{"formula": "Mg2PdSi", "sg": "R3m", "xc": "r²SCAN", "electrons per atom (filled shells, Pd 4d)": 9.5, "band centre from the Fermi level (filled shells, Pd 4d) [eV]": -4.00, "electrons per atom (filled shells, Si 3p)": 3.8, "band centre from the Fermi level (filled shells, Si 3p) [eV]": -3.30}
{"formula": "Sb5O7I", "sg": "P21/c", "xc": "r2SCAN+rVV10", "electrons per atom (filled shells, I 5p)": 5.5, "band centre from the valence band top (filled shells, I 5p) [eV]": -0.64}
{"formula": "D019 Mn3Ga", "sg": "P63/mmc", "xc": "r²SCAN", "electrons per atom (filled shells, Mn 3d)": 5.6, "band centre from the Fermi level (filled shells, Mn 3d) [eV]": -3.40, "electrons per atom (filled shells, Ga 4s)": 1.4, "band centre from the Fermi level (filled shells, Ga 4s) [eV]": -7.21, "electrons per atom (filled shells, Ga 4p)": 3.1, "band centre from the Fermi level (filled shells, Ga 4p) [eV]": -3.37}
{"formula": "Ca3Zn8Al3", "sg": "Immm", "xc": "r²SCAN", "electrons per atom (filled shells, Zn 3d)": 10, "band centre from the Fermi level (filled shells, Zn 3d) [eV]": -7.60, "electrons per atom (filled shells, Al 3p)": 3.1, "band centre from the Fermi level (filled shells, Al 3p) [eV]": -3.14}
{"formula": "KHg2AlS4", "sg": "I222", "xc": "r2SCAN+rVV10", "electrons per atom (filled shells, K 3p)": 6.0, "band centre from the valence band top (filled shells, K 3p) [eV]": -12.50, "electrons per atom (filled shells, Hg 5d)": 9.9, "band centre from the valence band top (filled shells, Hg 5d) [eV]": -6.30, "electrons per atom (filled shells, Al 3p)": 1.7, "electrons per atom (filled shells, S 3p)": 4.9}
{"formula": "C11H12F6", "sg": "P-1", "xc": "r2SCAN+rVV10", "electrons per atom (filled shells, C 2p)": 2.6, "band centre from the valence band top (filled shells, C 2p) [eV]": -5.33, "electrons per atom (filled shells, H 1s)": 0.7, "band centre from the valence band top (filled shells, H 1s) [eV]": -5.63, "electrons per atom (filled shells, F 2p)": 5.1, "band centre from the valence band top (filled shells, F 2p) [eV]": -6.51}
{"formula": "BaSiAs2", "sg": "I-42d", "xc": "r2SCAN+rVV10", "electrons per atom (filled shells, Ba 5p)": 6.0, "band centre from the valence band top (filled shells, Ba 5p) [eV]": -13.91, "electrons per atom (filled shells, Si 3p)": 2.5, "electrons per atom (filled shells, As 4s)": 1.7, "band centre from the valence band top (filled shells, As 4s) [eV]": -10.78, "electrons per atom (filled shells, As 4p)": 4.1}
{"formula": "TlCl", "sg": "Pm-3m", "xc": "r2SCAN+rVV10", "electrons per atom (filled shells, Tl 6s)": 1.9, "band centre from the valence band top (filled shells, Tl 6s) [eV]": -3.57, "electrons per atom (filled shells, Tl 6p)": 0.8, "electrons per atom (filled shells, Cl 3p)": 5.4, "band centre from the valence band top (filled shells, Cl 3p) [eV]": -1.95}
{"formula": "Rh3Zn2Ge2", "sg": "R-3m", "xc": "r²SCAN", "electrons per atom (filled shells, Ge 4p)": 2.8, "band centre from the Fermi level (filled shells, Ge 4p) [eV]": -4.29}
{"formula": "SiPI", "sg": "Pca21", "xc": "r2SCAN+rVV10", "electrons per atom (filled shells, Si 3p)": 2.4, "electrons per atom (filled shells, P 3p)": 3.7, "electrons per atom (filled shells, I 5p)": 5.1, "band centre from the valence band top (filled shells, I 5p) [eV]": -1.74}
{"formula": "K2Li2HfS4", "sg": "C2/m", "xc": "r²SCAN", "electrons per atom (filled shells, K 3p)": 6.0, "band centre from the valence band top (filled shells, K 3p) [eV]": -13.28, "electrons per atom (filled shells, Hf 5d)": 2.5, "electrons per atom (filled shells, S 3p)": 5.1, "band centre from the valence band top (filled shells, S 3p) [eV]": -1.76}
{"formula": "MgCoRhGa", "sg": "F-43m", "xc": "r²SCAN", "electrons per atom (filled shells, Co 3d)": 7.9, "band centre from the Fermi level (filled shells, Co 3d) [eV]": -1.77, "electrons per atom (filled shells, Rh 4d)": 8.6, "band centre from the Fermi level (filled shells, Rh 4d) [eV]": -2.55, "electrons per atom (filled shells, Ga 4s)": 1.3, "band centre from the Fermi level (filled shells, Ga 4s) [eV]": -7.30}